- Mo at the Σ3 (111)[1-10] symmetric tilt grain boundary (coherent twin) in fcc Cu, substituting for Cu, 6.02 solute atoms per nm²: PBEsol + Landauer transport (remark: the same calculation in r2SCAN missed its lab check on pure metals' clean boundaries; the solute hardly binds there; the solute's site lies off the boundary plane; may not be converged) excess specific resistance relative to the clean boundary 1.35 fΩ m², area-normalized resistance 1.38 fΩ m², mean reflection coefficient for electrons 60.6 %, G/A (Landauer) 0.4400 ×10¹⁵ S/m²